Simulation summary

| crystal | symmetry | functional | formation energy [eV/atom] |
|---|---|---|---|
| SnGe3(SeO3)8 | P-1, No. 2 | r2SCAN+rVV10 | -1.17 |